Simulation summary

crystal, symmetry, system, measured, theory, result
rhombohedral C7Si6Ti, #160, (0001) in-plane biaxial strain of -0.75%, -, PBEsol, volume 10.6 Å^3/atom
orthorhombic B3GaN2P2, #44, -, -, LDA, volume 13.8 Å^3/atom
trigonal N6TiW5, #162, -, -, PET-OMat-S (machine-learned potential), formation energy from the elements -0.51 eV per atom
tetragonal Br4ClK5, #139, -, -, PBEsol+D3, formation energy from the elements -2.13 eV per atom
Sr2NbRuO6, C2/m, -, -, PBEsol, formation energy from the elements -2.54 eV per atom
MnRhNiSn, F-43m, +2% biaxial strain in the (111) plane, -, PBEsol, volume 14.6 Å^3/atom
B1-MoN, #225, -, MoN (phase not stated): formation enthalpy -70 kJ/mol, rev-vdW-DF2, formation energy from the elements -0.20 eV per atom
2H-AsIn, -, -, -, PBE, wavenumber of the lowest-lying optical phonon at the Brillouin zone centre (negative if imaginary) 38.10 cm⁻¹
orthorhombic CuHgMgO3, #25, at 12 GPa, -, SCAN, N(E) within ~0.4 eV of EF 0.408 states/eV per atom
monoclinic Ge2Ni3PdSi2, #6, -, -, AM05, N(E) within ~0.2 eV of EF 0.300 states/eV per atom
EuY2Ni9Ga6, P6/mmm, -, -, PBE+U, length of lattice vector a 9.057 Å; length of lattice vector c 3.875 Å
tetragonal BaMn2O6Sr2, #139, -, -, PBE+U, formation energy from the elements -2.61 eV per atom
MnSiSb2, P3m1, "+3% biaxial strain in the (0001) plane, other dimensions held", -, PBE, theoretical bandgap 0.00 eV
normal spinel Mg2O4Sn, -, -, -, PBEsol, wavenumber of the lowest-lying optical phonon at the Brillouin zone centre (negative if imaginary) 145.4 cm⁻¹; average high-frequency dielectric constant 3.867; directionally averaged long-wavelength refractive index 1.967; birefringence Δn (ne − no) 0.000
B27 SiTi, -, "ε_[010] = -1.6%, uniaxial", -, PBEsol, volume 14.5 Å^3/atom
B2 DyZn, -, -, a = 3.563 Å (CsCl type), PBE, density 8.017 g/cc; average distance from each atom to its closest neighbor 3.130 Å; length of lattice vector a 3.614 Å; average distance from the Dy site to its 8 nearest neighbors 3.130 Å
tetragonal GaInMn6N2, #123, -, -, MACE-MPA-0 (machine-learned potential), incompressibility 127 GPa
B4N3P, P-6m2, -, -, PBE+D3(BJ), volume 10.7 Å^3/atom
monoclinic GeN8Sn5, #6, -, -, PBEsol, average distance from the Sn site to its 4 nearest neighbors 2.040 Å
monoclinic Pb3Se2Te, #12, (001) in-plane biaxial strain of +2%, -, LDA, maximum distance from Te to its first-shell neighbors 3.188 Å; lattice strain Δd/d0 of the (001) planes -1.858 %
B1 CeSb, -, (001) in-plane biaxial strain of -2%, -, SevenNet-0 (machine-learned potential), "energy relative to the unstrained structure 11.70 meV per atom; average in-plane normal stress (+ tensile, − compressive) -3.051 GPa"
hexagonal N5Ta4V, #187, -, -, PET-OMat-S (machine-learned potential), incompressibility 331 GPa
tetragonal GeSc2Se2Te2, #119, -, -, LDA, formation energy from the elements -1.04 eV per atom
rhombohedral Al2AsSb, #160, (11-20) in-plane biaxial strain of -1%, -, LDA, volume 25.2 Å^3/atom